formula & space group & case & functional & remark & result \\
\hline
vanadium tungsten aluminum carbide (V₃WAl₂C₂) & P3m1, #156 & - & PET-OMAD-S (machine-learned potential) & - & frequency of the lowest Γ-point optical mode (negative values denote imaginary frequencies) 85.41 cm^-1 \\
lanthanum bismuth oxide (La₂BiO₂) & I4/mmm, #139 & Ti substituting for La (Ti_La), 1 out of 10 & HSE06 & - & substitutional energy 2.5 eV \\
lanthanum copper phosphide (La₃Cu₄P₄) & Immm, #71 & neutral vacant La site (Va_La) (14-fold site), 33-atom host supercell & r²SCAN & - & mean outward relaxation of the nearest neighbours around the defect -0.077 Å; maximum host-atom displacement Δr_max 0.625 Å \\
intermetallic RhNiCu₂ & R3̄m, #166 & (112̄0) surface, film thickness 7.7 Å & r²SCAN & - & density of states N(E) averaged over approximately E_F ± 0.2 eV 0.867 states/eV per atom; spin polarization P close to the Fermi level -48.03 %; maximum local spin moment 0.784 Bohr magnetons \\
intermetallic Rh₅NiIn₆ & P2/m, #10 & - & HSE06 & - & density of states N(E) averaged over approximately E_F ± 0.4 eV 0.296 states/eV per atom \\
intermetallic Nb₄VIr₅ & P4/mmm, #123 & (110) surface, film thickness 4.0 Å & rev-vdW-DF2 & - & work function φ 4.7 eV \\
α-CV₂ & - & (110) surface, film thickness 7.1 Å & LDA & - & density of states N(E) averaged over approximately E_F ± 0.2 eV 0.941 states/eV per atom \\
NaLa2IrO6 & P21/c & neutral Li interstitial, 40-atom cell, from the pure elements & HSE06 & doubtful: it includes the strain energy of another functional's geometry & formation energy -1.3 eV \\